Simulation summary

We ran r2SCAN meta-GGA on As12 Fe1 Ir2 La1 Mn1 in P-1 (remark: doubtful: it includes the strain energy of another functional's geometry) and found that its formation energy referenced to the C2/m phases of LaMn2Ir2As12 and LaFe2Ir2As12 is -21.24 meV/atom.